Q: What does DFT (r2SCAN) give for K₃NbS₄ (I4̄3m, No. 217)?
A: The density is 2.41 g cm⁻³, the ΔE vs. competing phases is 34 meV atom⁻¹ and the energy of cohesion is 4.03 eV/atom.